With r2SCAN+rVV10, we obtain for tetragonal Tl3BiCl6 in No. 84 a volume of 29.0 Å³ per atom.